1. α-cristobalite SiO2(101) with 4.9 single silanols per nm², band of the bend of CH bonded to two C and Hf (the 4th highest in wavenumber of 5 such; 2 modes per cell) at the reacting site before the step O-Hf(C5H5)(NMe2)2* → O-HfH(C5H5)(NMe2)* + MeN=CH2 (earlier: HfCp(NMe2)3 binds at O-H and loses NMe2 as HNMe2), 1.6 nm² cell: r2SCAN+rVV10 (remark: not checked against measurements) infrared intensity I_⊥ (per cell, field perpendicular to the surface plane) 3.6 km/mol
2. gaseous Mo(MeCp)(CO)2⁺, triplet, cation of: dicarbonyl(methylcyclopentadienyl)molybdenum: B2GP-PLYP-D3(BJ)//ωB97X-D3(BJ) (remark: the singlet is spin-contaminated, so the true gap may differ much; a ground state's spin is unsure) relative electronic energy of the singlet (triplet = 0) 0.00 eV
3. cyclo[CH(SiH3)CHCHCHCH]* → C5H5* + SiH3* on the Si-terminated IrSi(011) surface (b < a < c): RPBE//rev-vdW-DF2 (remark: not checked against measurements) energy of reaction with all species adsorbed separately -0.74 eV
4. monoclinic HfO2, substitutional Be impurity at the Hf site, net spin 0 μB at charge 0 and 1 μB at charge -1, in a metastable form at charge -1: DD-r2SCAN (remark: it has rearranged away from the named sites; the same atoms are lower as another defect; one charge is never the lowest (negative U); one vibration describes it poorly; from an extrapolated curve; such values missed their lab check) S_HR in charge state 0, from the geometry of charge state -1 36
5. SiHF adsorbate on Ru/Si-terminated RuSi(110) in the CsCl structure: RPBE//rev-vdW-DF2 (remark: the same calculation in rev-vdW-DF2 missed its lab check) ΔE_f (vs. HF(g), SiH4(g), H2(g)) -1.49 eV
6. amorphous In-Zn oxide (In:Zn = 1:5), O atom (bonded to 2 In and 2 Zn; 3.29 Å from the defect) at interstitial H (charge -1; as H on metal; nearest metals Zn at 1.7 Å, Zn at 1.7 Å, In at 2.7 Å, In at 3.0 Å and Zn at 3.0 Å): LAK on r2SCAN geometries (remark: such values missed their lab check; a learned potential made the glass; usually not the lowest form at this charge) C_Q (e²qQ/h) of ¹⁷O 2.17 MHz
7. amorphous InGaZnO4 (cooled at 270 K/ps), Zn atom (bonded to 4 O at 1.97 to 2.06 Å), defect-free, quenched sample 4: r2SCAN with semicore states (remark: such values missed their lab check; a learned potential made the glass) ⁶⁷Zn quadrupole coupling C_Q (eQV_zz/h) 17.9 MHz
8. (10-14) surface of NiCl2, reaction Ni* + 2 Cl* + CNCH3(g) → Ni vacancy + NiCl2(CNCH3)(g) at a top Ni atom (originally bonded to 5 Cl), 1.44 nm² cell: RPBE//r2SCAN+rVV10 (remark: not checked against measurements; another spin state is close in energy) net reaction energy per atom removed 0.32 eV
9. sliding parallel H-MoTe2 bilayer (initial stacking AbA BcB, final stacking AbA CaC), at -4% biaxial strain, sites lettered from the bottom, anions in capitals: DFT-LDA (remark: not checked against measurements) lattice constant set equal to that of the correspondingly strained monolayer 3.326 Å, change in the electrostatic potential offset (upper vacuum plateau minus lower) 80.3 mV, out-of-plane 2D switchable polarisation (magnitude of ΔP_z/2) 0.356 pC/m, energy barrier for interlayer sliding 20.03 meV per unit cell, areal sliding energy barrier 2.091 meV/Å^2, interlayer shear strength 556 MPa
10. pristine RuAl(110), I atom (bonded to Si; one of 2 alike) of intact adsorbed SiI4, coverage 1.00 per nm²: r2SCAN on r2SCAN+rVV10 geometries (remark: at best metastable, as a reacted form is lower; a charge-transfer final state, so the main line may lie higher) Bader charge on core-ionised I, counting the hole's positive charge 0.03 e, adsorbate's uptake of Bader electrons in response to core ionisation (overstates the charge transfer) 0.68
11. gaseous Ta(OMe)4, name: tetramethoxotantalum: ωB97X-D3(BJ) Hirshfeld charge q(Ta) 0.71 e, lowest net charge (Hirshfeld) on an individual methoxido ligand -0.19 e, maximum Hirshfeld group charge q(OMe) of an individual methoxo ligand -0.17 e, Hirshfeld spin population on the Ta atom 0.85, Hirshfeld spin population on each methoxy ligand 0.04
12. migration of Mn atoms through the bulk copper lattice: DFT (PBEsol) (remark: the same calculation in r2SCAN missed its lab check) migration energy of the substitutional manganese–copper vacancy complex 0.78 eV